Simulation summary

MgSn2ZnO4 [Imm2] / vdW-DF-cx (remark: doubtful) / direction-averaged hole mass m_h (harmonic mean): 0.931 m₀
Mg4Zn3CdS8 [C2] / r²SCAN / direction-averaged hole mass m_h (harmonic mean): 0.577 m₀
GeAs4STe6 [P-3m1] / LDA (VWN) / direction-averaged hole mass m_h (harmonic mean): 0.205 m₀
RbAg2AuS2 [C2/c] / r²SCAN / direction-averaged hole mass m_h (harmonic mean): 0.547 m₀
carbon dioxide phase III, +1.2% [100] uniaxial strain / rev-vdW-DF2 / direction-averaged hole mass m_h (harmonic mean): 2.939 m₀ / energy relative to the unstrained structure: -0.091 meV atom⁻¹ / uniaxial stress (tension positive): 0.154 GPa
GeFBr [P21/m], on the lattice of SnFBr / rVV10 / direction-averaged hole mass m_h (harmonic mean): 0.850 m₀
C4Br2F6Te [C2/c], 3 GPa / rev-vdW-DF2 / direction-averaged hole mass m_h (harmonic mean): 1.532 m₀
MgCdSe2 [Amm2] / WC / direction-averaged hole mass m_h (harmonic mean): 0.625 m₀